1. amorphous-phase MgAl₂O₄, reaction Al-O + HF → Al-F + H-O of one molecule with one Al-O bond, for one 1.76 Å Al–O bond chosen for a low-energy transition state, attacked Al bonded to 4 O, leaving O bonded to 2 Al and 1 Mg at 109° and 151° to that bond: rev-vdW-DF2 on r2SCAN+rVV10 geometries (remark: barely checked against measurements; a learned potential made the glass; other bonds change too; probably about 0.2 eV too low, to judge by coupled cluster on molecules; the search is unsure in glasses with a metal; the attacked bond doesn't fully break; a higher saddle may lie on the way) transition-state energy relative to the gas-phase molecule and pristine glass -0.35 eV
2. hydrogen-terminated Si₀.₅Ge₀.₅ (100) in the 2×1 reconstruction with singly capped dimer atoms, recoil ejection of H from the surface, 1.22 nm² cell at 0 K, topmost H with 1 H-Ge bond to the surface, kick at 25° from the outward normal and a random open azimuth: r2SCAN (remark: Bader's method divides the host's own bonds unreliably) average Bader charge on the bonded Ge neighbours prior to recoil 0.20 e
3. C₂H₂ on the (100) surface of rhodium: detailed balance with unit sticking on RPBE//rev-vdW-DF2 (remark: the same calculation in rev-vdW-DF2 missed its lab check on binding energies) log10(k_d/s⁻¹) for desorption at 200 °C -9.9, log10(k_d/s⁻¹) for desorption at 300 °C -5.3, log10(k_d/s⁻¹) for desorption at 400 °C -2.0
4. ordered Ga₀.₅Al₀.₅Sb in P4̄m2, No. 115, chromium substituting for aluminum (Cr(Al)), ordered phase of the alloy: HSE06 (remark: spin-orbit coupling matters here, and is left out; less sure for a partly filled d or f shell; this method missed its lab check) E(0/−) - E_VBM 0.39 eV, E_CBM - E(0/−) 0.70 eV
5. diamond cubic Si in Fd-3m, In on Si's site next to Sn on Si's site, net spin 1 μB at charge 0 and 0 μB at charge -1: r2SCAN (remark: the pair isn't bound at some charges; such barriers missed their lab check, and real ones can be far lower) E_b (Marcus), electron capture, q = 0 0.62 eV, ΔE_b for h⁺ capture (Marcus), initial charge state -1 0.05 eV
6. Cl-substituted cubic SrTiO₃ (Pm-3m) ([Cl] = 2.1×10²¹ cm⁻³, 4.17% of O sites), periodic charge-neutral doping, pristine r2SCAN lattice constants, SOC not included: HSE06 on r2SCAN geometries (remark: this method missed its lab check; forms that distort the whole host were lower; the Fermi level is uncertain) Fermi energy E_F above the valence-band maximum (VBM) 3.589 eV
7. Ta impurity at the Σ7 (321)[1̄11] symmetric tilt grain boundary of face-centered cubic Ir, solute concentration at the boundary of 1 atom/0.83 nm²: r2SCAN (remark: not checked against measurements) segregation energy to the free surface, referenced to a substitutional solute in bulk Ir, most favourable site on either fracture surface (negative favours segregation) -0.33 eV
8. thermal, non-plasma ALD of copper films on Cu(111) from Cu(hfac)(cod) and H₂ in sequence, doses: 10 Pa for 2 s then 100 Pa for 10 s, with 5 s purges, cod: 1,5-cyclooctadiene, hfac: hexafluoroacetylacetonate: a mean-field microkinetic model on r2SCAN+rVV10//rev-vdW-DF2 (worse than guessing on published processes) (remark: this model missed its lab check; the precursor already loosens a ligand as it lands; the model has no sink for the precursor's carbon, so any that stays limits growth; the window has gaps; near this end, growth that counts as self-limited may still rise with the dose) low-temperature edge of the ALD window for temperatures scanned from 50 to 400 °C 125 °C
9. the gas-phase ligand exchange WOF4 + SiH(CH3)3 → WH(O)F3 + SiF(CH3)3: transition-state theory with Eckart tunneling on r2SCAN-D4//ωB97X-D3(BJ) (remark: not checked against measurements) log₁₀[k_∞(100 °C)/(cm³ molec⁻¹ s⁻¹)] -23.2, log₁₀[k_∞(200 °C)/(cm³ molec⁻¹ s⁻¹)] -21.4, log₁₀[k_∞(300 °C)/(cm³ molec⁻¹ s⁻¹)] -20.3, log₁₀[k_∞(400 °C)/(cm³ molec⁻¹ s⁻¹)] -19.4
10. hexagonal La₂O₃ in P3̄m1, No. 164, vanadium substituting for lanthanum, spin magnetic moments of 1 and 2 μB in charge states +1 and 0, respectively: HSE06 (remark: the host also self-traps holes; from an extrapolated curve; such barriers missed their lab check, and real ones can be far lower) height of the crossing point above the initial-state minimum in the configuration coordinate diagram, hole capture at q = 0 0.47 eV
11. Al₄Ca in I4/mmm, No. 139, rearranged defect that started as C on the Ca site: PBEsol (remark: not checked against measurements; a host atom left its site as it relaxed; may depend on the cell's size) defect formation energy relative to the lowest-energy C site at the Al-rich limit where a native defect becomes spontaneous 0.00 eV, defect formation energy relative to the lowest-energy C site at the Ca-rich limit where a native defect becomes spontaneous 2.33 eV, formation energy above that of the most favorable C site, for chemical potentials at the middle of their allowed range 1.03 eV
12. β-Ga₂O₃ (010) surface without adsorbates, C atom (in C2H5; bonded to 3 H and C) of reacted GaEt3 (split into C4H10Ga (on O) and C2H5 (on Ga)), adsorbate coverage of 0.73 per nm²: HSE06 ΔSCF on r2SCAN+rVV10 geometries (remark: its lab check passed, but had no case like this; the surface is metastable, as it has a lower form; other products may be lower) C 1s binding energy (referenced to the vacuum level of the adsorbate-free surface, calibrated to one measured line) 290.53 eV